Within HSE, Ba2AuScO4 (P4/mmm) is found to have a HSE06 Fermi surface complexity factor for electrons of 3.1, an effective mass m* of electrons along the axis of smallest mass from the HSE06 hybrid functional of 0.70 mₑ, a m_e* (HSE06, heaviest direction) of 4.99 mₑ, a minimum same-k energy spacing from the lowest conduction band to the next near the conduction band minimum in HSE06 of 2.19 eV, an assured Fermi surface complexity factor for electrons from HSE06 of 3.1 and an assured DOS mass m_d* for electrons from HSE06 of 2.08 mₑ.
triclinic Sr3Ge2B6O16 (P-1) was studied in HSE, where its HSE06 Fermi surface complexity factor for electrons equals 1, its effective mass m* of electrons along the axis of smallest mass from the HSE06 hybrid functional equals 0.56 mₑ, its m_e* (HSE06, heaviest direction) equals 0.67 mₑ, its minimum same-k energy spacing from the lowest conduction band to the next near the conduction band minimum in HSE06 equals 1.15 eV, its assured Fermi surface complexity factor for electrons from HSE06 equals 1 and its assured DOS mass m_d* for electrons from HSE06 equals 0.59 mₑ.
Within HSE, monoclinic InTa3O9 (P21/m) is found to have a HSE06 Fermi surface complexity factor for electrons of 1.8, an effective mass m* of electrons along the axis of smallest mass from the HSE06 hybrid functional of 0.45 mₑ, a m_e* (HSE06, heaviest direction) of 3.37 mₑ, a minimum same-k energy spacing from the lowest conduction band to the next near the conduction band minimum in HSE06 of 0.25 eV, an assured Fermi surface complexity factor for electrons from HSE06 of 1.3 and an assured DOS mass m_d* for electrons from HSE06 of 1.23 mₑ.
Within HSE, brownmillerite-type Ca2Al2O5 is found to have a HSE06 Fermi surface complexity factor for electrons of 1, an effective mass m* of electrons along the axis of smallest mass from the HSE06 hybrid functional of 0.47 mₑ, a m_e* (HSE06, heaviest direction) of 0.50 mₑ, a minimum same-k energy spacing from the lowest conduction band to the next near the conduction band minimum in HSE06 of 1.98 eV, an assured Fermi surface complexity factor for electrons from HSE06 of 1 and an assured DOS mass m_d* for electrons from HSE06 of 0.48 mₑ.
Within HSE, PrZr6Sb7O24 (P1) (remark: without spin-orbit coupling) is found to have a HSE06 Fermi surface complexity factor for electrons of 1.4, an effective mass m* of electrons along the axis of smallest mass from the HSE06 hybrid functional of 0.78 mₑ, a minimum same-k energy spacing from the lowest conduction band to the next near the conduction band minimum in HSE06 of 0.33 eV, an assured Fermi surface complexity factor for electrons from HSE06 of 1.3, an assured DOS mass m_d* for electrons from HSE06 of 1.27 mₑ and a smallest HSE06 direct gap between the first and second conduction bands near the band edge (up to 5 eV) of 0.33 eV.
Within HSE, spinel CdAl2O4 is found to have a HSE06 Fermi surface complexity factor for electrons of 1, an effective mass m* of electrons along the axis of smallest mass from the HSE06 hybrid functional of 0.35 mₑ, a m_e* (HSE06, heaviest direction) of 0.35 mₑ, an assured Fermi surface complexity factor for electrons from HSE06 of 1, an assured DOS mass m_d* for electrons from HSE06 of 0.34 mₑ and a smallest HSE06 direct gap between the first and second conduction bands near the band edge (up to 5 eV) of 4.09 eV.
beta-Al2TiO5 was studied in HSE, where its HSE06 Fermi surface complexity factor for electrons equals 1, its effective mass m* of electrons along the axis of smallest mass from the HSE06 hybrid functional equals 1.72 mₑ, its m_e* (HSE06, heaviest direction) equals 4.16 mₑ, its minimum same-k energy spacing from the lowest conduction band to the next near the conduction band minimum in HSE06 equals 0.00 eV, its assured Fermi surface complexity factor for electrons from HSE06 equals 1 and its assured DOS mass m_d* for electrons from HSE06 equals 2.82 mₑ.
Within HSE, orthorhombic SnWO4 is found to have a HSE06 Fermi surface complexity factor for electrons of 3.5, an effective mass m* of electrons along the axis of smallest mass from the HSE06 hybrid functional of 0.69 mₑ, a minimum same-k energy spacing from the lowest conduction band to the next near the conduction band minimum in HSE06 of 0.00 eV, an assured Fermi surface complexity factor for electrons from HSE06 of 3.5, an assured DOS mass m_d* for electrons from HSE06 of 3.19 mₑ and a smallest HSE06 direct gap between the first and second conduction bands near the band edge (up to 5 eV) of 0.00 eV.
scheelite-type PrAsO4 was studied in HSE (remark: without spin-orbit coupling), where its HSE06 Fermi surface complexity factor for electrons equals 1.2, its effective mass m* of electrons along the axis of smallest mass from the HSE06 hybrid functional equals 0.61 mₑ, its m_e* (HSE06, heaviest direction) equals 0.91 mₑ, its minimum same-k energy spacing from the lowest conduction band to the next near the conduction band minimum in HSE06 equals 0.91 eV, its assured Fermi surface complexity factor for electrons from HSE06 equals 1 and its assured DOS mass m_d* for electrons from HSE06 equals 0.46 mₑ.
Within HSE, tetragonal Ruddlesden-Popper Sr3Hf2O7 (I4/mmm) is found to have a HSE06 Fermi surface complexity factor for electrons of 2.2, an effective mass m* of electrons along the axis of smallest mass from the HSE06 hybrid functional of 0.36 mₑ, a m_e* (HSE06, heaviest direction) of 13.38 mₑ, a minimum same-k energy spacing from the lowest conduction band to the next near the conduction band minimum in HSE06 of 0.22 eV, an assured Fermi surface complexity factor for electrons from HSE06 of 2.2 and an assured DOS mass m_d* for electrons from HSE06 of 0.90 mₑ.
Within HSE, rhombohedral Ba4Nb2WO12 (R-3m) is found to have a HSE06 Fermi surface complexity factor for electrons of 1, an effective mass m* of electrons along the axis of smallest mass from the HSE06 hybrid functional of 1.03 mₑ, a m_e* (HSE06, heaviest direction) of 6.41 mₑ, a minimum same-k energy spacing from the lowest conduction band to the next near the conduction band minimum in HSE06 of 0.15 eV, an assured Fermi surface complexity factor for electrons from HSE06 of 1 and an assured DOS mass m_d* for electrons from HSE06 of 1.46 mₑ.
Within HSE, orthorhombic Y3GaO6 (Cmc21) is found to have a HSE06 Fermi surface complexity factor for electrons of 1, an effective mass m* of electrons along the axis of smallest mass from the HSE06 hybrid functional of 0.46 mₑ, a m_e* (HSE06, heaviest direction) of 0.49 mₑ, a minimum same-k energy spacing from the lowest conduction band to the next near the conduction band minimum in HSE06 of 0.93 eV, an assured Fermi surface complexity factor for electrons from HSE06 of 1 and an assured DOS mass m_d* for electrons from HSE06 of 0.47 mₑ.
Within HSE, Er2Ge2O7 (Fd-3m) (remark: without spin-orbit coupling) is found to have a HSE06 Fermi surface complexity factor for electrons of 1, an effective mass m* of electrons along the axis of smallest mass from the HSE06 hybrid functional of 0.34 mₑ, a m_e* (HSE06, heaviest direction) of 0.34 mₑ, a minimum same-k energy spacing from the lowest conduction band to the next near the conduction band minimum in HSE06 of 1.5 eV, an assured Fermi surface complexity factor for electrons from HSE06 of 1 and an assured DOS mass m_d* for electrons from HSE06 of 0.34 mₑ.
monoclinic Sr3La4O9 (Cc) was studied in HSE, where its HSE06 Fermi surface complexity factor for electrons equals 1, its effective mass m* of electrons along the axis of smallest mass from the HSE06 hybrid functional equals 1.80 mₑ, its m_e* (HSE06, heaviest direction) equals 2.46 mₑ, its minimum same-k energy spacing from the lowest conduction band to the next near the conduction band minimum in HSE06 equals 0.05 eV, its assured Fermi surface complexity factor for electrons from HSE06 equals 1 and its assured DOS mass m_d* for electrons from HSE06 equals 2.03 mₑ.
Within HSE, Sr2ZnUO6 (P21/c) is found to have a HSE06 Fermi surface complexity factor for electrons of 0.0, a minimum same-k energy spacing from the lowest conduction band to the next near the conduction band minimum in HSE06 of 0.00 eV, an assured Fermi surface complexity factor for electrons from HSE06 of 0.0, an assured DOS mass m_d* for electrons from HSE06 of 14.23 mₑ and a smallest HSE06 direct gap between the first and second conduction bands near the band edge (up to 5 eV) of 0.00 eV.
Within HSE, tetragonal PrVO4 (I41/amd) (remark: without spin-orbit coupling) is found to have a HSE06 Fermi surface complexity factor for electrons of 1, an effective mass m* of electrons along the axis of smallest mass from the HSE06 hybrid functional of 0.89 mₑ, a m_e* (HSE06, heaviest direction) of 1.17 mₑ, a minimum same-k energy spacing from the lowest conduction band to the next near the conduction band minimum in HSE06 of 0.84 eV, an assured Fermi surface complexity factor for electrons from HSE06 of 1 and an assured DOS mass m_d* for electrons from HSE06 of 1.04 mₑ.